Computed values

At the r²SCAN level, the (001) surface of Au6Ag5Cu (space group Immm) (18.2 Å film) shows a vacuum work function of 4.65 eV. At the HISS level, the (10-10) surface of Sc6ZnTe2 (space group P-62m) (13.3 Å film) shows a vacuum work function of 3.33 eV. At the HSE level, a (10-10) film of Zr6VGa2 (about 13 Å thick (on the ordered crystal's own axes), with Al for the outermost Ga) (remark: doubtful) shows a vacuum work function of 3.76 eV. According to HSE, a (10-10) film of Ca2MgRh3 (about 10 Å thick (on the ordered crystal's own axes), with La for the outermost Ca) has a vacuum work function of 2.70 eV. According to HISS, a (10-10) slab of Nb-V-Mo compound Nb4V2Mo3 (space group P-3m1) (7.8 Å thick film) has a vacuum work function of 3.86 eV. At the optPBE-vdW level, Se-site Cl (Cl(Se)) in a sheet of ordered PdTeSe0.5S0.5 (1-in-4 replacement) (remark: doubtful) shows a vacuum work function of 6.16 eV. According to MGGAC, the (100) surface of SrNiSi3 (space group I4mm) (10.4 Å film) has a vacuum work function of 3.74 eV. At the HISS+SOC level, HgGeSe (100) (space group P21/m) (11.8 Å thick film) shows a vacuum work function of 4.13 eV.